{"compound": "low-density amorphous InGaZnO4 (5.24 g/cm³) with one O atom replaced by N", "system": "at an O site originally bonded to Ga at 1.82 Å, Ga at 1.89 Å, Zn at 2.03 Å", "method": "HSE06", "remark": "a learned potential made the glass; not checked against measurements, and a related check on crystals missed; one site in one model", "transition level (+/-) above E_v [eV]": 1.20}
{"compound": "bare Si(100) in the p(2×2) buckled-dimer reconstruction", "system": "Si atom (in SiH3; bonded to 3 H, and to Si of the surface) of reacted SiH3Cl (split into SiH3 (on Si) and Cl (on Si)), coverage 0.85 per nm²", "method": "r2SCAN on r2SCAN+rVV10 geometries", "remark": "other products may be lower", "Bader effective charge of silicon in the ground state [e]": 1.96, "Bader atomic charge q(Si) in the core-hole final state, hole charge counted [e]": 0.87, "increase in the adsorbate's Bader electron population with the core hole (an overestimate of the charge transfer)": 0.87}
{"compound": "CH3CH2CH2CH3* on NiSi(010) (Ni/Si termination, cell with b < a < c)", "method": "rev-vdW-DF2", "remark": "this method missed its lab check", "adsorption energy (negative values indicate binding) [eV]": -0.40, "ΔE_form (ref. CH4(g) and H2(g)) [eV]": 1.56}
{"compound": "Sn adsorbed on free-standing single-layer h-BN", "method": "r2SCAN+rVV10", "remark": "not checked against measurements", "E_form of the neutral defect relative to bulk α-Sn [eV]": 2.90}